Calculated properties

DD-PBE0 on HSE06 geometries predicts that manganese replacing zirconium (MnZr) in baddeleyite (ZrO₂) (charge +1, spin 2, about C1 symmetry, nucleus: Zr with 7 O at 2.04 to 2.28 Å, 3.14 Å from the atom with the most spin) (remark: not checked against measurements) has a quadrupolar coupling constant of ⁹¹Zr of -21.7 MHz.
DFT-HSE06 predicts that zirconium replacing hafnium paired with a native oxygen interstitial (Zr_Hf–Oᵢ) in monoclinic HfO₂ (space group P2₁/c) (charge -1, spin 1/2, about C1 symmetry, nucleus: Zr with 8 O at 2.06 to 2.38 Å, part of the defect, 2.35 Å from the atom with the most spin) (remark: this charge is never the stable one) has a quadrupolar coupling constant of ⁹¹Zr of -35.4 MHz, an asymmetry parameter η of 0.75, a local spin population from Voronoi analysis of -0.004 electrons, a site-projected net spin of s character (PAW sphere) of -0.001 electrons and a d-orbital spin population in the atom's PAW sphere of -0.004 electrons.